Relaxed structures from a DFT study of a C vacancy near the interface of SiO2 on 4H-SiC(1-100)

They can include metastable forms and reference structures, such as a clean host or a free molecule. Learned potentials proposed many of the starting structures, and made any amorphous part.

A periodic cell (C79H4O69Si112, charge +4), relaxed in r2SCAN:
264
Lattice="12.3112 0 0 0 10.0772 0 -0.1149 0.7693 25.09" pbc="T T T"
Si 7.632 5.104 0.132
C 7.886 7.014 0.092
C 4.647 7.185 0.144
Si 4.536 5.266 0.151
C 1.484 7.179 0.227
H 3.046 10.033 0.165
Si 10.743 5.076 0.307
Si 1.49 5.285 0.291
C 10.718 6.978 0.289
C 6.09 4.579 1.042
Si 12.303 2.648 1.147
Si 6.104 2.687 1.13
Si 3.034 2.785 1.101
C 9.158 4.527 1.124
Si 3.059 7.77 1.136
Si 6.128 7.806 1.12
Si 9.188 2.679 1.226
C -0.005 4.542 1.163
C 3.046 4.681 1.179
Si 12.304 7.792 1.2
C 3.055 9.633 1.189
C 12.237 9.648 1.183
C 6.189 9.659 1.155
C 9.207 9.672 1.173
Si 9.213 7.83 1.255
Si 1.508 0.203 2.039
Si 4.592 0.214 2.025
C 1.537 2.094 2.026
C 4.559 2.106 2
Si 7.668 0.205 2.102
Si 10.74 0.204 2.104
C 7.639 2.088 2.072
C 10.753 2.088 2.073
Si 6.118 5.213 2.87
Si 9.184 5.206 2.907
Si 12.283 5.202 2.939
Si 3.051 5.251 2.94
C 3.059 7.142 2.917
C 6.16 7.118 2.867
C 9.211 7.11 2.938
C 12.279 7.105 2.934
Si 1.518 2.711 3.813
Si 4.577 2.713 3.796
Si 7.657 2.71 3.834
Si 10.746 2.709 3.838
C 1.514 4.602 3.836
C 4.592 4.605 3.801
C 7.651 4.601 3.799
C 10.73 4.598 3.813
Si 1.519 7.756 3.826
Si 4.595 7.763 3.8
Si 7.663 7.75 3.837
C 1.505 9.64 3.819
C 4.603 9.646 3.805
Si 10.758 7.747 3.854
C 7.678 9.629 3.851
C 10.742 9.628 3.856
Si 3.051 0.193 4.702
Si 6.128 0.197 4.717
Si 9.209 0.193 4.745
Si 12.287 0.193 4.728
C 3.048 2.085 4.701
C 6.117 2.087 4.694
C 9.206 2.086 4.722
C 12.287 2.087 4.714
Si 1.506 5.226 5.614
Si 4.594 5.227 5.583
Si 7.663 5.228 5.589
Si 10.736 5.226 5.598
C 1.511 7.123 5.61
C 4.598 7.126 5.583
C 7.673 7.121 5.597
C 10.748 7.118 5.619
Si 3.048 2.706 6.475
Si 6.129 2.709 6.465
Si 9.209 2.711 6.499
Si 12.275 2.708 6.489
C 3.054 4.598 6.495
C 6.123 4.596 6.467
C 9.206 4.6 6.486
C 12.27 4.599 6.5
Si 3.056 7.749 6.482
Si -0.026 7.75 6.503
Si 6.136 7.752 6.481
Si 9.209 7.752 6.501
C -0.029 9.633 6.507
C 3.049 9.633 6.486
C 6.134 9.636 6.486
C 9.215 9.637 6.511
C 4.591 2.082 7.334
C 1.499 2.078 7.369
C 7.666 2.086 7.362
C 10.751 2.093 7.405
Si 1.508 10.258 7.377
Si 4.595 10.267 7.36
Si 7.673 10.272 7.381
Si 10.748 10.275 7.404
Si 6.128 5.226 8.238
C 6.146 7.12 8.25
Si 3.069 5.215 8.279
Si 9.204 5.231 8.268
Si 12.248 5.219 8.28
C 3.064 7.111 8.295
C 9.212 7.126 8.277
C 12.269 7.113 8.314
Si 1.488 2.686 9.136
Si 4.602 2.705 9.088
Si 7.665 2.713 9.132
C 1.491 4.598 9.142
C 7.657 4.601 9.107
Si 1.512 7.744 9.123
Si 4.635 7.745 9.142
C 4.599 9.621 9.132
Si 10.744 2.716 9.195
C 4.611 4.596 9.174
C 10.726 4.61 9.221
Si 7.676 7.758 9.156
Si 10.719 7.765 9.185
C 1.502 9.616 9.189
C 7.681 9.639 9.155
C 10.755 9.644 9.188
C 3.053 2.05 9.925
C 6.112 2.076 9.972
C 9.196 2.087 10.037
Si 3.07 10.234 10.012
Si 6.134 10.274 10.008
C -0.013 2.103 10.12
Si -0.033 10.282 10.088
Si 9.21 10.285 10.061
Si 1.485 5.155 10.904
Si 7.647 5.233 10.858
C 4.691 7.107 10.93
C 7.683 7.136 10.938
Si 4.67 5.209 10.988
Si 10.703 5.251 11.026
C 10.689 7.148 11
Si 3.038 2.693 11.626
Si 6.075 2.682 11.729
Si 9.204 2.694 11.813
C 3.035 4.622 11.75
C 9.12 4.569 11.796
C 3.058 9.573 11.801
C 6.138 9.683 11.776
Si -0.008 2.751 11.938
C 6.209 4.554 11.872
C -0.037 4.685 11.927
Si 3.287 7.766 11.858
Si 6.208 7.817 11.856
Si 9.139 7.836 11.904
Si 12.097 7.852 11.899
C -0.012 9.649 11.89
C 9.217 9.706 11.853
C 4.513 2.098 12.602
C 1.616 2.058 12.667
C 7.605 2.124 12.654
C 10.74 2.111 12.735
Si 1.568 10.231 12.74
Si 4.612 10.291 12.685
Si 7.646 10.339 12.707
Si 10.731 10.317 12.831
O 8.696 4.955 13.158
O 3.204 6.94 13.238
O 0.059 7.118 13.293
Si 2.983 5.32 13.48
O 6.377 7.495 13.471
O 8.964 7.563 13.522
Si 7.156 4.459 13.561
Si 0.098 5.499 13.642
H 10.677 2.496 13.765
O 7.302 2.842 13.899
O 2.126 2.541 13.955
H 4.613 9.813 14.08
Si 3.775 2.772 14.16
O 1.567 5.222 14.224
O 1.733 9.71 14.245
O 7.601 9.714 14.208
O 4.027 4.406 14.311
Si 7.647 8.085 14.376
O 10.823 9.803 14.365
O 11.357 5.133 14.784
O 6.641 5.14 14.886
O 4.212 2.071 15.508
Si 1.755 8.99 15.709
O 2.792 7.735 15.755
Si 11.18 9.405 15.919
O 7.64 7.79 15.952
O 0.224 8.506 15.955
O 11.021 3.109 16.415
Si 11.323 4.699 16.364
Si 6.103 5.168 16.419
O 5.063 6.413 16.47
O 9.938 8.67 16.599
O 11.515 0.628 16.783
O 2.263 10.095 16.781
Si 4.196 2.84 16.949
Si 3.98 7.528 16.865
O 5.488 3.781 16.97
O 2.953 3.87 17.064
O 0.451 4.952 17.095
O 10.112 5.468 17.076
O 4.609 9.031 17.12
O 7.416 5.279 17.297
Si 8.499 8.339 17.262
Si 11.694 2.054 17.449
O 0.931 2.444 17.69
Si 1.529 3.947 17.81
Si 3.574 10.153 17.758
O 4.153 1.579 17.962
Si 8.803 5.535 18.029
O 7.752 9.627 17.951
O 3.238 7.105 18.247
O 8.684 7.143 18.372
O 11.021 2.162 18.908
O 8.916 4.363 19.16
O 3.171 9.595 19.226
O 1.795 4.365 19.347
Si 8.016 10.202 19.474
Si 3.324 8.017 19.586
O 9.595 9.787 19.583
O 7.889 1.774 19.753
O 4.805 7.779 20.186
Si 8.568 3.218 20.287
O 11.709 8.149 20.313
Si 11.285 2.167 20.507
O 2.097 7.605 20.532
O 7.037 9.308 20.474
Si 10.704 9.383 20.672
Si 1.202 4.341 20.845
O 0.202 3.082 21.002
Si 6.125 8.068 21.049
O 11.555 10.718 21.011
O 9.901 2.764 21.098
O 0.38 5.732 21.078
Si 0.605 7.334 21.066
O 6.953 6.673 21.224
O 7.758 4.13 21.41
O 2.441 4.143 21.917
O 9.722 8.966 21.907
Si 7.781 5.591 22.101
O 9.245 6.365 22.318
O 0.555 7.907 22.588
O 5.569 8.34 22.555
Si 9.393 7.838 22.94
O 2.953 8.915 23.109
Si 2.748 4.501 23.452
Si 1.413 8.79 23.611
Si 4.498 8.925 23.583
O 4.099 5.418 23.741
O 7.312 5.434 23.67
O 0.795 10.308 23.688
O 4.954 10.496 23.743
O 7.652 0.873 23.854
O 10.505 0.856 23.882
O 1.468 5.422 23.891
O 8.074 8.241 23.918
H 10.692 5.44 23.984
O 10.563 8.142 24.075
Si 11.998 1.048 24.538
Si 6.173 1.119 24.53
Si 9.079 1.212 24.568
O 2.865 3.265 24.553
O 5.977 2.725 24.744
O -0.092 2.663 24.759
O 9.082 2.826 24.809

A periodic cell (C79H4O69Si112), relaxed in r2SCAN:
264
Lattice="12.3112 0 0 0 10.0772 0 -0.1149 0.7693 25.09" pbc="T T T"
Si 7.621 5.175 0.183
Si 4.52 5.285 0.175
C 7.755 7.081 0.201
C 1.481 7.191 0.24
C 4.596 7.199 0.157
H 3.028 10.038 0.18
Si 1.472 5.3 0.317
Si 10.743 5.153 0.355
C 10.736 7.045 0.378
Si 6.088 2.701 1.142
Si 3.019 2.791 1.127
C 6.07 4.586 1.051
C 9.147 4.55 1.133
Si 3.047 7.771 1.135
Si 6.152 7.78 1.058
Si 9.178 2.706 1.231
Si 12.289 2.659 1.165
C 12.294 4.545 1.181
C 3.028 4.685 1.19
Si 9.204 7.767 1.199
Si 12.275 7.769 1.19
C 3.035 9.639 1.204
C 12.227 9.647 1.196
C 6.157 9.663 1.165
C 9.184 9.663 1.181
Si 1.491 0.204 2.048
Si 4.584 0.211 2.03
C 1.522 2.097 2.039
C 4.543 2.111 2.012
Si 7.655 0.197 2.093
Si 10.715 0.195 2.098
C 7.625 2.094 2.072
C 10.736 2.09 2.077
Si 6.101 5.225 2.88
Si 9.173 5.22 2.921
C 3.042 7.147 2.926
C 6.131 7.125 2.863
C 9.193 7.116 2.948
Si 12.277 5.21 2.957
Si 3.037 5.259 2.956
C 12.278 7.111 2.951
Si 1.506 2.716 3.826
Si 4.562 2.718 3.808
Si 7.642 2.712 3.833
Si 10.734 2.712 3.841
C 4.577 4.61 3.816
C 7.636 4.6 3.805
C 10.721 4.599 3.825
Si 7.648 7.742 3.814
Si 10.733 7.74 3.835
Si 1.504 7.757 3.836
Si 4.582 7.76 3.804
C 1.49 9.645 3.829
C 4.582 9.648 3.814
C 7.656 9.63 3.849
C 1.505 4.606 3.854
C 10.725 9.63 3.854
Si 3.036 0.192 4.711
Si 6.112 0.19 4.716
Si 9.191 0.188 4.735
Si 12.268 0.195 4.724
C 3.035 2.091 4.714
C 6.104 2.084 4.698
C 9.191 2.086 4.721
C 12.274 2.093 4.719
Si 1.499 5.236 5.632
Si 4.577 5.235 5.599
Si 7.648 5.229 5.59
Si 10.73 5.234 5.607
C 1.494 7.13 5.623
C 4.563 7.132 5.608
C 7.644 7.121 5.59
C 10.724 7.124 5.603
Si 3.036 2.719 6.488
Si 6.114 2.702 6.468
Si 9.198 2.709 6.497
Si 12.268 2.721 6.494
C 3.048 4.613 6.517
C 6.113 4.59 6.472
C 9.195 4.598 6.487
C 12.265 4.607 6.518
Si 6.112 7.744 6.486
Si 9.184 7.747 6.484
Si 3.012 7.753 6.542
Si 12.256 7.753 6.496
C 3.027 9.64 6.494
C 6.116 9.631 6.489
C 9.196 9.635 6.503
C 12.265 9.644 6.497
C 4.58 2.071 7.339
C 1.488 2.11 7.376
C 7.655 2.076 7.362
C 10.74 2.096 7.401
Si 1.489 10.287 7.375
Si 4.574 10.253 7.368
Si 7.656 10.259 7.377
Si 10.733 10.274 7.393
Si 6.118 5.212 8.244
Si 3.05 5.241 8.315
Si 9.202 5.227 8.268
Si 12.265 5.24 8.308
C 6.114 7.104 8.254
C 9.171 7.119 8.255
C 12.209 7.122 8.261
C 2.977 7.134 8.381
Si 4.589 2.679 9.095
Si 7.658 2.695 9.133
C 7.656 4.582 9.108
C 4.582 9.593 9.136
C 7.666 9.62 9.15
C 1.463 9.677 9.141
Si 1.492 2.719 9.159
Si 10.743 2.727 9.189
C 1.514 4.633 9.204
C 4.613 4.568 9.176
C 10.727 4.612 9.219
Si 4.595 7.71 9.175
Si 7.651 7.734 9.158
Si 10.681 7.748 9.162
C 10.739 9.644 9.17
Si 1.315 7.809 9.269
C 3.05 2.008 9.931
C 6.108 2.042 9.975
C 9.195 2.075 10.029
Si 3.033 10.175 10.009
Si 6.116 10.235 10.006
Si 9.202 10.269 10.046
C -0.024 2.138 10.112
Si -0.043 10.327 10.069
Si 7.678 5.206 10.859
C 4.72 7.038 10.94
C 7.696 7.103 10.942
Si 4.715 5.147 10.995
Si 1.678 5.27 11.004
Si 10.755 5.26 11.024
C 10.68 7.143 10.972
Si -0.01 7.848 11.534
Si 3.076 2.614 11.638
Si 6.082 2.612 11.739
Si 9.228 2.673 11.803
C 3.149 4.468 11.801
C 9.162 4.548 11.791
Si 3.156 7.452 11.823
Si 6.203 7.751 11.847
C 3.012 9.401 11.776
C 6.139 9.619 11.768
C -0.042 9.674 11.842
C 9.217 9.684 11.834
Si 0.021 2.767 11.936
C 6.25 4.49 11.877
C 0.031 4.691 11.924
Si 9.182 7.807 11.878
C 4.534 1.958 12.614
C 7.63 2.081 12.647
C 1.634 1.998 12.656
C 10.758 2.098 12.725
Si 4.569 10.138 12.651
Si 1.549 10.164 12.679
Si 7.649 10.297 12.681
Si 10.76 10.294 12.777
O 0.3 7.168 13.023
O 8.729 4.911 13.168
O 3.492 6.802 13.318
Si 7.185 4.41 13.539
Si 3.104 5.225 13.505
O 6.422 7.453 13.475
O 9.006 7.545 13.513
Si 0.218 5.606 13.553
H 10.671 2.48 13.753
O 7.328 2.796 13.903
O 2.145 2.447 13.968
H 4.586 9.662 14.049
Si 3.794 2.645 14.154
O 1.647 5.215 14.198
O 1.7 9.702 14.224
O 7.618 9.692 14.197
Si 7.686 8.063 14.347
O 10.813 9.786 14.333
O 4.077 4.264 14.38
O 11.482 5.37 14.776
O 6.677 5.101 14.873
O 4.217 1.978 15.538
Si 1.748 9 15.674
O 2.775 7.736 15.75
O 7.688 7.799 15.941
Si 11.186 9.449 15.877
O 0.217 8.531 15.974
O 11.112 3.216 16.333
Si 11.402 4.818 16.309
Si 6.118 5.148 16.386
O 5.066 6.39 16.44
O 9.958 8.76 16.638
O 11.545 0.717 16.676
Si 3.984 7.515 16.827
O 2.275 10.101 16.755
Si 4.22 2.815 16.932
O 5.52 3.753 16.955
O 2.996 3.868 17.075
O 0.508 5.022 17.113
O 10.146 5.501 17.055
O 4.617 9.018 17.092
O 7.425 5.297 17.28
Si 8.513 8.375 17.253
Si 11.717 2.126 17.377
O 0.947 2.498 17.689
Si 3.584 10.145 17.727
Si 1.571 3.991 17.812
O 4.167 1.568 17.975
Si 8.822 5.558 17.996
O 7.745 9.645 17.965
O 3.261 7.085 18.219
O 8.704 7.163 18.35
O 11.015 2.183 18.831
O 8.919 4.382 19.127
O 3.174 9.578 19.191
O 1.853 4.397 19.351
Si 8.002 10.22 19.497
Si 3.332 8.001 19.558
O 9.574 9.797 19.608
O 7.886 1.807 19.77
O 4.816 7.774 20.147
Si 8.575 3.268 20.291
O 11.69 8.162 20.332
Si 11.293 2.177 20.436
O 2.084 7.592 20.473
O 7.003 9.335 20.48
Si 10.675 9.389 20.717
Si 1.217 4.358 20.838
O 0.223 3.086 20.913
O 11.554 0.66 20.956
O 9.931 2.797 21.046
O 0.376 5.738 21.05
Si 0.602 7.346 21.064
Si 6.105 8.078 21.071
O 6.938 6.691 21.238
O 7.813 4.201 21.42
O 2.423 4.153 21.938
O 9.7 9.011 21.945
Si 7.815 5.665 22.154
O 9.249 6.457 22.341
O 5.481 8.345 22.533
O 0.606 7.905 22.569
Si 9.381 7.922 23.065
O 2.923 8.969 23.115
Si 2.728 4.515 23.487
Si 1.391 8.796 23.644
Si 4.461 8.934 23.616
O 7.324 5.477 23.705
O 0.753 10.311 23.683
O 4.952 10.5 23.742
O 4.08 5.426 23.754
O 7.633 0.91 23.862
O 10.483 0.883 23.891
O 1.445 5.429 23.907
O 7.999 8.26 23.9
H 10.686 5.505 24.035
O 10.653 8.145 24.053
Si 11.972 1.046 24.567
Si 6.157 1.125 24.559
Si 9.058 1.216 24.603
O 2.846 3.27 24.568
O -0.1 2.665 24.773
O 5.945 2.735 24.752
O 9.068 2.838 24.818

A periodic cell (C79H4O69Si112, charge +2), relaxed in r2SCAN:
264
Lattice="12.3112 0 0 0 10.0772 0 -0.1149 0.7693 25.09" pbc="T T T"
C 4.606 7.183 0.15
Si 7.623 5.159 0.18
Si 4.53 5.27 0.169
C 7.76 7.064 0.204
C 1.489 7.174 0.235
H 3.037 10.023 0.177
Si 10.75 5.136 0.345
Si 1.48 5.284 0.307
C 10.742 7.028 0.374
Si 6.16 7.766 1.048
Si 6.096 2.686 1.136
Si 3.028 2.776 1.121
C 9.153 4.535 1.13
C 6.076 4.57 1.056
Si 3.057 7.755 1.119
Si 12.296 2.645 1.157
Si 9.184 2.691 1.224
C 12.301 4.53 1.177
C 3.035 4.669 1.187
Si 9.212 7.753 1.194
Si 12.283 7.753 1.178
C 3.043 9.623 1.201
C 6.166 9.649 1.162
C 9.191 9.648 1.182
C 12.235 9.632 1.195
Si 1.498 0.188 2.036
Si 4.593 0.197 2.018
C 1.528 2.08 2.037
C 4.551 2.095 2.011
Si 7.663 0.183 2.085
Si 10.723 0.18 2.091
C 7.632 2.079 2.072
C 10.743 2.074 2.076
Si 3.044 5.244 2.943
Si 6.108 5.21 2.87
Si 9.177 5.205 2.909
Si 12.281 5.194 2.943
C 3.052 7.132 2.922
C 6.143 7.11 2.86
C 12.285 7.095 2.948
C 9.203 7.102 2.954
Si 1.512 2.699 3.813
Si 4.57 2.703 3.796
Si 7.648 2.699 3.825
Si 10.738 2.696 3.829
C 1.51 4.589 3.847
C 4.582 4.594 3.812
C 7.642 4.587 3.805
C 10.725 4.584 3.818
Si 1.512 7.741 3.816
Si 4.598 7.746 3.78
Si 7.657 7.73 3.808
Si 10.744 7.726 3.827
C 1.499 9.627 3.829
C 4.592 9.633 3.813
C 7.664 9.617 3.852
C 10.734 9.614 3.858
Si 3.046 0.177 4.695
Si 6.121 0.18 4.706
Si 9.199 0.176 4.728
Si 12.277 0.179 4.715
C 3.041 2.073 4.71
C 6.109 2.073 4.699
C 9.197 2.073 4.722
C 12.279 2.074 4.716
Si 1.501 5.216 5.61
Si 4.585 5.217 5.58
Si 7.653 5.218 5.579
Si 10.727 5.215 5.586
C 1.507 7.112 5.62
C 4.587 7.114 5.592
C 7.655 7.111 5.6
C 10.737 7.107 5.614
Si 3.041 2.694 6.471
Si 6.121 2.696 6.457
Si 9.2 2.699 6.485
Si 12.267 2.695 6.479
C 3.046 4.588 6.507
C 6.115 4.585 6.472
C 9.198 4.588 6.487
C 12.261 4.585 6.499
Si 3.051 7.736 6.482
Si 6.123 7.739 6.48
Si 9.196 7.739 6.482
Si 12.268 7.738 6.481
C 3.042 9.62 6.497
C 6.124 9.625 6.494
C 9.205 9.625 6.509
C 12.276 9.622 6.508
C 4.583 2.069 7.341
C 1.49 2.067 7.373
C 7.659 2.074 7.363
C 10.742 2.082 7.403
Si 1.503 10.249 7.371
Si 4.586 10.252 7.36
Si 7.665 10.259 7.372
Si 10.74 10.263 7.388
Si 6.122 5.215 8.23
Si 3.057 5.204 8.28
Si 9.196 5.221 8.256
Si 12.238 5.208 8.263
C 3.044 7.101 8.329
C 6.124 7.109 8.271
C 9.196 7.115 8.271
C 12.255 7.106 8.296
Si 1.479 2.675 9.128
Si 4.594 2.688 9.085
Si 7.66 2.702 9.121
C 1.475 4.59 9.149
C 7.651 4.59 9.107
Si 1.479 7.745 9.077
C 4.594 9.607 9.15
Si 10.737 2.706 9.181
C 4.606 4.585 9.175
C 10.72 4.6 9.219
Si 4.615 7.737 9.175
Si 7.666 7.747 9.152
Si 10.704 7.753 9.167
C 1.497 9.595 9.198
C 7.675 9.629 9.157
C 10.749 9.634 9.181
C 3.043 2.025 9.929
C 6.107 2.066 9.972
C 9.191 2.076 10.033
Si 3.069 10.192 10.036
Si 6.134 10.265 10.008
C -0.023 2.095 10.115
Si -0.039 10.275 10.079
Si 9.209 10.273 10.052
Si 7.65 5.225 10.85
O 1.325 7.054 10.829
Si 1.446 5.162 10.891
C 7.684 7.129 10.945
Si 4.678 5.204 10.97
Si 10.702 5.247 11.016
C 4.676 7.101 10.992
C 10.692 7.143 10.987
Si 3.026 2.702 11.608
Si 6.076 2.678 11.719
C 3.018 4.649 11.709
Si 9.208 2.68 11.803
C 9.124 4.558 11.79
Si 12.181 7.8 11.8
C 6.143 9.686 11.786
C 9.225 9.693 11.848
Si -0.019 2.744 11.927
C 6.212 4.546 11.87
C -0.033 4.671 11.936
Si 6.222 7.82 11.861
Si 9.159 7.822 11.892
C 3.074 9.513 11.863
C 0.004 9.622 11.87
Si 3.353 7.67 12.106
C 4.501 2.12 12.595
C 7.605 2.118 12.649
C 1.611 2.069 12.654
C 10.741 2.084 12.728
Si 1.569 10.231 12.732
Si 4.618 10.307 12.7
Si 7.661 10.334 12.7
Si 10.757 10.284 12.81
O 8.708 4.941 13.156
O 0.036 7.133 13.249
Si 3.021 5.449 13.384
Si 7.166 4.449 13.549
O 6.377 7.509 13.49
O 8.968 7.554 13.517
Si 0.121 5.533 13.626
H 10.678 2.467 13.758
O 2.107 2.619 13.928
O 7.308 2.835 13.899
Si 3.758 2.86 14.121
H 4.658 9.87 14.11
O 4.031 4.501 14.248
O 1.633 5.418 14.181
O 7.623 9.72 14.208
O 1.704 9.768 14.262
Si 7.669 8.092 14.379
O 10.849 9.781 14.355
O 11.433 5.128 14.802
O 6.665 5.14 14.876
O 4.197 2.158 15.47
O 2.876 7.778 15.623
Si 1.777 8.998 15.689
Si 11.218 9.396 15.906
O 7.676 7.808 15.958
O 0.259 8.479 15.952
O 11.061 3.106 16.426
Si 11.356 4.697 16.381
Si 6.134 5.188 16.409
O 5.098 6.438 16.44
O 9.975 8.687 16.613
O 11.588 0.628 16.745
Si 4.017 7.565 16.804
O 2.288 10.07 16.789
Si 4.206 2.879 16.929
O 5.505 3.809 16.963
O 2.972 3.911 17.07
O 0.471 4.959 17.13
O 10.129 5.459 17.071
O 4.651 9.062 17.067
O 7.441 5.301 17.29
Si 8.532 8.358 17.277
Si 11.738 2.041 17.452
O 0.974 2.448 17.687
Si 3.615 10.163 17.742
Si 1.556 3.956 17.838
O 4.175 1.597 17.916
Si 8.825 5.538 18.039
O 7.779 9.641 17.962
O 3.218 7.166 18.154
O 8.72 7.148 18.37
O 11.061 2.122 18.903
O 8.92 4.357 19.154
O 3.244 9.608 19.214
O 1.841 4.352 19.369
Si 3.339 8.014 19.547
Si 8.017 10.203 19.508
O 9.592 9.784 19.614
O 7.893 1.784 19.783
O 4.824 7.723 20.107
Si 8.575 3.239 20.322
O 11.688 8.143 20.334
O 2.081 7.606 20.442
Si 11.303 2.144 20.513
O 7.003 9.303 20.458
Si 10.676 9.365 20.738
Si 1.221 4.334 20.867
O 0.225 3.068 20.98
Si 6.105 8.045 21.047
O 11.554 10.704 21.028
O 9.928 2.773 21.083
O 0.398 5.727 21.053
Si 0.61 7.335 21.058
O 6.942 6.663 21.228
O 7.802 4.17 21.438
O 2.446 4.133 21.939
O 9.678 8.979 21.943
Si 7.806 5.639 22.159
O 9.242 6.424 22.357
O 5.47 8.323 22.502
O 0.616 7.889 22.564
Si 9.374 7.893 23.067
O 2.93 8.954 23.111
Si 2.746 4.494 23.486
Si 1.4 8.783 23.636
Si 4.47 8.916 23.599
O 7.308 5.461 23.71
O 0.766 10.297 23.686
O 4.965 10.479 23.736
O 4.095 5.405 23.756
O 7.643 0.893 23.86
O 10.492 0.865 23.89
O 1.458 5.406 23.904
O 7.995 8.243 23.906
H 10.694 5.482 24.028
O 10.65 8.126 24.05
Si 6.166 1.109 24.549
Si 11.981 1.031 24.56
Si 9.067 1.2 24.596
O 2.858 3.249 24.57
O -0.093 2.65 24.771
O 5.952 2.718 24.751
O 9.076 2.822 24.816
